DFT results

[DFT-r2SCAN] Cu self-diffusion along the Σ13 (510)[001] symmetric tilt grain boundary in fcc Cu (remark: this method missed its lab check): activation energy including any defect formation (along [001]) = 0.41 eV, activation energy including any defect formation (along [1-50]) = 1.50 eV
[DFT-PBEsol] Mo self-diffusion along the Σ11 (113)[1-10] symmetric tilt grain boundary in bcc Mo (remark: the same calculation in r2SCAN missed its lab check): activation energy including any defect formation (along [1-10]) = 2.06 eV, activation energy including any defect formation (along [33-2]) = 2.27 eV, activation energy in the easiest direction minus the bulk's = -2.16 eV
[DFT-r2SCAN] Zn diffusion along the Σ7(321)[1̄11] STGB in fcc Al (remark: this method missed its lab check): activation energy including any defect formation (along [-111]) = 1.00 eV, activation energy including any defect formation (along [1-45]) = 1.04 eV, activation energy in the easiest direction minus the bulk's = -0.41 eV, activation energy in the easiest direction minus the bulk's, plus the segregation energy = -0.67 eV
[DFT-PBEsol] germanium volume diffusion in crystalline fcc gold (remark: the same calculation in r2SCAN missed its lab check): activation energy including any defect formation = 1.02 eV